First-principles data

| Compound | Symmetry | System | Method | Remark | Result |
|---|---|---|---|---|---|
| 4H-SiC | - | substitutional Cl impurity at the C site, 4H polytype, charge +2, spin 1/2, on the hexagonal site of C, about Cs symmetry, nucleus: Si with 4 C at 1.89 to 1.91 Å and 1 Si at 2.63 Å, 2.63 Å from the atom with the most spin | r²SCAN on HSE06 geometries | - | net spin on the atom (in its Voronoi cell) 0.050 electrons |
| diamond cubic Si | - | interstitial As, charge 0, spin 1/2, about Cs symmetry, nucleus: Si with 4 Si at 2.36 to 2.39 Å, 3.04 Å from the atom with the most spin, mean of 2 alike | DD-PBE0 on HSE06 geometries | - | net spin on the atom (in its Voronoi cell) 0.021 electrons |
| beta-Si3N4 | - | H–Si defect pair (H_i–Si_N), charge -1, spin 1/2, on the N site with 3 Si at a mean 1.74 Å, about C1 symmetry, nucleus: Si with 1 H at 1.57 Å and 3 Si at 2.14 to 2.22 Å, part of the defect and with the most spin | DD-PBE0 on HSE06 geometries | this charge is never the stable one | net spin on the atom (in its Voronoi cell) 0.254 electrons |
| diamond-cubic Ge | Fd-3m | vacancy of Ge next to interstitial F, at the measured lattice, charge -2, spin 1/2, about C1 symmetry, nucleus: Ge with 4 Ge at 2.45 to 2.49 Å, 7.57 Å from the atom with the most spin | r²SCAN on HSE06 geometries | probably depends on the cell's size; sensitive to the k-mesh | net spin on the atom (in its Voronoi cell) 0.033 electrons |
| baddeleyite-type HfO2 | - | interstitial Ru, charge +1, spin 1/2, about Ci symmetry, nucleus: Hf with 7 O at 2.04 to 2.24 Å, 7.03 Å from the atom with the most spin, mean of 2 alike | hybrid DFT (HSE06) | - | net spin on the atom (in its Voronoi cell) 0.000 electrons |
| alpha-quartz SiO2 | - | O–H defect pair (O_i–H_i), charge 0, spin 1/2, about C1 symmetry, nucleus: Si with 4 O at 1.60 to 1.61 Å, 2.9 Å from the atom with the most spin | r²SCAN on HSE06 geometries | - | net spin on the atom (in its Voronoi cell) -0.001 electrons |
| rutile TiO2 | - | substitutional Cu impurity at the Ti site, charge -2, spin 1/2, about C2h symmetry, nucleus: Cu with 6 O at 1.97 to 2.10 Å, part of the defect and with the most spin | PBEsol on HSE06 geometries | - | net spin on the atom (in its Voronoi cell) 0.579 electrons |
| zinc-blende SiGe | - | substitutional Cu impurity at the Si site, an ordered alloy, charge -2, spin 1/2, about Cs symmetry, nucleus: Si with 4 Ge at 2.41 Å, 5.88 Å from the atom with the most spin, mean of 2 alike | hybrid DFT (HSE06) | - | net spin on the atom (in its Voronoi cell) 0.039 electrons; net s spin on the atom (in its PAW sphere) 0.003 electrons; net p spin on the atom (in its PAW sphere) 0.013 electrons; net d spin on the atom (in its PAW sphere) 0.001 electrons |